Calculated properties

With HISS, we obtain for NiCo5B2 (C2, monoclinic) (remark: doubtful: it includes the strain energy of another functional's geometry) an E_mix (ref. Ni3B and Co3B, both I-42m) of -38.88 meV/atom.

Calculations on Ni7Co5B4 (P1, triclinic) with HISS (remark: doubtful: it includes the strain energy of another functional's geometry) yield an E_mix (ref. Ni3B and Co3B, both I-42m) of -86.32 meV/atom.